Computed values

crystal	space group	case	method	remark	result
clean rutile TiO₂(110)	-	ordered monolayer of the thiol C10H5F17S (R-SH → RS* + H*, R = 1H,1H,2H,2H-perfluorodecyl, H* on a surface anion), packing density 3.49 molecules/nm², 2 per supercell	BEEF-vdW on rev-vdW-DF2 geometries	not checked against measurements; sensitive to the slab's thickness; protons moved, so the layer isn't quite the equation's product	reaction energy per molecule (from the uncoated surface and the gas, negative if favourable) -1.35 eV
Si(100)-(2×1), with one H on each dimer atom	-	one impact of a neutral 15 eV Ar atom, incident along the normal, aimed at a point 0.1 Å from the middle of the widest gap between the top atoms, on a line that passes 1.91 Å from Si 1.2 Å below the top and 0.15 Å from Si 2.5 Å below the top, slab at 0 K	PBEsol molecular dynamics	not checked against measurements; one trajectory, not a mean	greatest depth of the Ar (below the host's highest atom, negative above it) 1.37 Å; greatest recoil energy of any of the slab's atoms 3.89 eV
monoclinic hafnium(IV) oxide	P2₁/c	Sc at the Hf position adjacent to Si at the Hf position, charge 0, spin 1/2, about C1 symmetry, nucleus: Hf with 7 O at 2.03 to 2.25 Å, 2.21 Å from the atom with the most spin	PBEsol on HSE06 geometries	a lower, rearranged state exists	net spin on the atom (in its Voronoi cell) -0.010 electrons
free-standing ZrO₂ slab (parent phase: monoclinic P21/c, orientation: (1̄11), cation layers: 6)	-	clean surfaces, 2 Sm substituting for Zr and 1 O vacancy per 44 Å² cell, dopants in the central layers	r2SCAN+rVV10	not checked against measurements; the k-mesh can miss a band edge; 4f levels left out	ionisation energy (face with the higher vacuum level) 6.86 eV; ionisation energy (face with the lower vacuum level) 6.34 eV; electron affinity (face with the higher vacuum level) 3.32 eV; electron affinity (face with the lower vacuum level) 2.80 eV; calculated band gap (counting any surface states) 3.54 eV
non-crystalline In–Ga–Zn oxide with [In]:[Ga]:[Zn] = 1:2:1	-	O atom (bonded to 2 Ga and 1 Zn; 3.21 Å from the defect) at an O vacancy holding two H (charge +2; as one H on metal and a hydroxyl; the missing O was bonded to 2 Ga and 1 Zn; nearest metals Ga at 1.6 Å, Zn at 2.7 Å, Ga at 2.8 Å, Ga at 2.8 Å and Ga at 3.1 Å)	LAK on r2SCAN geometries	such values missed their lab check; a learned potential made the glass	quadrupole coupling C_Q of ¹⁷O 5.24 MHz
monoclinic Al₇BN₈	Cm	Pt at the Al position, ordered alloy, Wyckoff position 4b, coordinated by 4 N at an average distance of 1.90 Å	DFT-r2SCAN	-	distance from the Pt atom to its nearest neighbour, N (charge +2) 2.00 Å; displacement of the Pt atom from the lattice site (charge +2) 0.51 Å; distance from the Pt atom to its nearest neighbour, N (charge +1) 2.09 Å; displacement of the Pt atom from the lattice site (charge +1) 0.48 Å; distance from the Pt atom to its nearest neighbour, N (charge 0) 2.09 Å; displacement of the Pt atom from the lattice site (charge 0) 0.54 Å
free-standing SnO₂(110) (α-PbO₂-type parent phase, Pbcn, No. 60, thickness of 2 cation layers)	-	Miller indices referred to a 4.7 × 5.7 × 5.2 Å cell, clean surface	r2SCAN+rVV10	not checked against measurements	surface stress along the cell's 5.23 Å edge (positive if tensile) -2.31 N/m; surface stress perpendicular to the cell's 5.23 Å edge (positive if tensile) -1.23 N/m; magnitude of the shear surface stress along the cell's 5.23 Å edge 0.00 N/m
CH3CH(CH3)NCHCHNC(CH2)CH3 adsorbed on Ni/Si-terminated NiSi(010) (axes b < a < c)	-	-	RPBE//rev-vdW-DF2	the same calculation in rev-vdW-DF2 missed its lab check on binding energies; may include a sideways shift of the top layer, which this method favours	harmonic free energy of adsorption at 10 Pa (200 °C) -0.38 eV; harmonic free energy of adsorption at 10 Pa (300 °C) -0.03 eV; harmonic free energy of adsorption at 10 Pa (400 °C) 0.31 eV